DFT results

OH-terminated α-cristobalite SiO₂(101) bearing 4.9 single Si–OH groups per square nanometer, O atom (in Cl3GaHHfO2; bonded to Ga and Hf) of the adsorbed product of the step Ga-O-H* + HfCl4 → Ga-O-HfCl3* + HCl (earlier: GaMe3 binds at O-H and loses Me as CH4, then H2O replaces the grafted group's Me with OH, releasing CH4 (twice)), 0.61 nm⁻² coverage by r2SCAN ΔSCF on r2SCAN+rVV10 geometries (remark: its lab check passed, but had no case like this; the product may have lower forms) => E_B(O 1s) (adsorbate-free surface E_vac = 0, calibrated to one experimental line) 536.52 eV, O 1s chemical shift referenced to the substrate's own O 1s line -1.45 eV, initial-state part of BE(O 1s) − BE(substrate O 1s) -0.45 eV, final-state (screening) contribution to the O 1s binding energy shift from the substrate line -1.00 eV